First-principles data

triclinic CuAgB<sub>2</sub>Se<sub>4</sub> in P-1, no. 2 / GAM (remark: doubtful: the cell and its end members may not have kept one structure) / mixing energy relative to CuBSe<sub>2</sub> and AgBSe<sub>2</sub> in the C2/m structure: -14.77 meV/atom